DFT results

Within DFT-r2SCAN, InAgNa₂Se₂ (space group #187) is found to have a density of states N(E) averaged over approximately EF ± 0.2 eV of 0.130 states/eV per atom.
RuCuCaGe₂ (space group #119) was studied in DFT-PBEsol, where its elastic constant C33 equals 151.3 GPa, its elastic constant C44 equals 56.70 GPa, its Poisson's ratio (Hill) equals 0.308, its vL (polycrystal) equals 4.870 km/s, its vt (polycrystal) equals 2.564 km/s and its elastic-constant Debye temperature TD equals 330.6 K.
HfK₂Cl₂I₄ (space group #12) (+1.2% [001] uniaxial strain) was studied in DFT-PBEsol, where its direction-averaged optical dielectric constant equals 3.977 and its direction-averaged n(0) equals 1.994.
Within DFT-HSE06, Au4AgIn (space group C2/m) is found to have a density of states N(E) averaged over approximately EF ± 0.2 eV of 0.267 states/eV per atom.